Calculated properties

crystal, symmetry, system, functional, surface energy σ [J m⁻²]
Sr2TaO4 (100) surface, No. 139, t_film = 10.0 Å, MACE-MPA-0 (machine-learned potential), 0.69